First-principles data

Crystal; Symmetry; System; measured; Method; Remark; Result
IPTa; P-6m2, no. 187; -; -; r2SCAN+D3(BJ); -; calculated bandgap energy 0.00 eV
Ti5Ni15B; P4/mmm; -; -; PBE; -; net magnetic moment μ 0.03 μ_B/atom
Mo2SeTe7W2; Pm, no. 6; -; -; r2SCAN+rVV10; -; D(E) averaged from about 0.4 eV below to about 0.4 eV above EF 0.246 states/eV per atom
CrFeBr6; -; sheet; -; PBEsol; -; ionization energy 6.36 eV
MgSiO3; Imm2; started as Cm; MgSiO3 (enstatite, Pbca): formation enthalpy -3.2038 eV/atom (298 K, assessed for consistency with phase equilibria); PBE; doubtful: it includes the strain energy of another functional's geometry; formation energy -2.54 eV per atom
Al3AsGaSb3; Cm, no. 8; +2% (100) biaxial strain, out-of-plane dimension fixed; -; LDA; -; calculated bandgap energy 0.24 eV
Cd3STe2; P-3m1, no. 164; -; -; WC; -; mean atomic volume 24.7 Å³ per atom
AgGa2In; C2/m, no. 12; -; -; PBE; -; mean atomic volume 20.6 Å³ per atom